Calculated properties

dissociative ionization of gaseous Ru(N$_{2}$) by electron impact yielding Ru⁺ + N$_{2}$ + 2 e⁻ by B2GP-PLYP-D3(BJ)//ωB97X-D3(BJ) (remark: not checked against measurements; an atom's spin-orbit lowering may be too small) => thermodynamic threshold (T = 0 K) 7.88 eV
the gas-phase dissociative ionization e⁻ + WOCl4(C2H4) → WOCl4⁺ + C2H4 + 2 e⁻ by PBE0-D3(BJ)//ωB97X-D3(BJ) (remark: not checked against measurements) => thermodynamic threshold (T = 0 K) 10.52 eV